* intermetallic Mo2Zn9Al3 [P-3m1]: r2SCAN ρ_calc 6.45 g cm⁻³, energy above the convex hull of competing phases 23 meV per atom, cohesive energy E_c 2.64 eV per atom, total DOS at the Fermi energy 0.26 per eV per atom
* intermetallic LiAuBi [F-43m]: r2SCAN mean atomic volume 23.2 Å^3/atom
* Ca1 Cs2 O4 Si1 [Pnma]: r2SCAN mean atomic volume 19.0 Å^3/atom
* cobalt tantalum oxide (CoTaO4) [I4_1md]: r2SCAN formation enthalpy -2.29 eV per atom
* lithium hafnium vanadium nitride (LiHf2VN4) [I-4m2]: PBEsol net magnetic moment μ 0.00 μ_B/atom
* cesium cadmium oxide (Cs2CdO2) [I4/mmm]: a calculation of effective masses (r2SCAN on HSE06's structure, without spin-orbit coupling) r2SCAN-calculated average m_h* 2.16 m_0, electron DOS mass 0.80 m_0, electron effective mass in the lightest direction 0.37 m_0, largest principal value of the conduction-band effective mass tensor 1.29 m_0, splitting between the lowest and next conduction bands at the conduction band minimum 1.93 eV, m*_DOS,h 6.03 m_0
* K2C2O4 [Cmmm]: r2SCAN high-frequency dielectric constant ε_∞ 2.32, lowest optical phonon frequency at Γ 74 cm⁻¹, frequency of the highest optical mode at the Γ point (LO–TO splitting included) 1739 cm⁻¹
* intermetallic ThRh3 [Pm-3m]: phonons alone in PBEsol, at 300 K electron MFP at 300 K 7.6 nm
* Cl1 Rh1 Te1 [C2/m]: r2SCAN+D4 mean atomic volume 23.5 Å^3/atom
* lithium zinc silicide (Li8Zn5Si3) [R3m]: r2SCAN+rVV10 mean atomic volume 14.4 Å^3/atom
* Cu1 Ga2 I1 Se3 [Cm]: HSE06 calculated band gap 1.62 eV
* niobium carbide (NbC) [P6_3/mmc]: r2SCAN solar absorptance of a flat surface 41 %, −ε′/ε″ (633 nm) 0.15, power reflection coefficient at 633 nm 55 %, reflectivity difference ΔR between polarisations at λ = 633 nm 9 points, middle principal plasma frequency normalised by the highest 0.85
* K3TaSe4 [I-43m]: r2SCAN formation enthalpy -1.32 eV per atom
* Cu2ZrCl6 [C2/m]: r2SCAN+rVV10 net magnetic moment μ 0.00 μ_B/atom
* Se5 Te1 [C2]: r2SCAN, averaged at 300 K mean hole effective mass m_h* 0.30 m_0
* VO2(OH) [C2]: r2SCAN+rVV10 (remark: without LO-TO splitting) highest Γ-point phonon frequency 2914 cm⁻¹
* (H3O)LiSO4 [P1]: r2SCAN static dielectric constant ε_0 5.6
* B4 Gd1 Nd3 O12 [Pm]: PBEsol, Reuss's bound at 300 K PBEsol Reuss bulk modulus K_R at 300 K 111.7 GPa
* thorium zirconium antimonide (ThZrSb) [I4/mmm]: r2SCAN+rVV10 formation enthalpy -0.80 eV per atom
* Li2 Mg1 S4 Si1 [I-4]: r2SCAN formation enthalpy -1.34 eV per atom
* cesium cadmium antimonide (CsCdSb) [P6_3/mmc], temperature: 300: Boltzmann equation in r2SCAN r²SCAN-calculated mean κ_ph at 300 K 1.17 W/(m·K)
* potassium cobalt oxide (KCoO2) [R-3m]: HSE06 calculated band gap 4.08 eV
* K14Cd9Tl21 [P-62m]: r2SCAN ρ_calc 6.47 g cm⁻³, energy above the convex hull of competing phases -8 meV per atom, cohesive energy E_c 1.66 eV per atom, total DOS at the Fermi energy 0.17 per eV per atom
* Ba3Si3F2 [Cmcm]: r2SCAN ρ_calc 4.22 g cm⁻³, energy above the convex hull of competing phases 103 meV per atom, cohesive energy E_c 4.51 eV per atom, total DOS at the Fermi energy 0.40 per eV per atom